Compound	System	Method	Remark	Result
the aqueous cleavage of the Si-N bond of SiF3-NHSiF3 (a cluster model of silicon nitride) by acid hydrolysis with H3O⁺	3 further explicit waters, etchant at 1 mol/L, associative path	ωB97M-V/C-PCM//B3LYP-D4	this method missed its lab check; in ωB97M-V/SMD it lies below a neighboring minimum, so is no barrier from that side; probably too high, as the hydronium must stay beside the bond	relative Gibbs energy of TS2 (hydrogen transfer, 25 °C, separated reactants as zero) 69.0 kJ/mol
amorphous indium gallium oxide with an atomic In:Ga ratio of 1:2	In atom (bonded to 7 O; 3.02 Å from the defect) at interstitial H (charge -1; as a hydroxyl; nearest metals Ga at 2.3 Å, Ga at 2.5 Å, In at 2.5 Å, Ga at 2.9 Å and In at 3.0 Å)	r2SCAN meta-GGA	not checked against measurements; a learned potential made the glass; metals trap two of the electrons, and in HSE06 such forms are almost never as stable as charge +1; includes a lasting rearrangement of the glass; without the cell's charged background, about 0.2 eV higher per unit of positive charge; with the core hole its sign may differ	ΔE_B(In 1s, initial state) with respect to the pristine-film In average 0.53 eV; initial-state ΔBE(In 1s) vs. the same atom without the defect 0.55 eV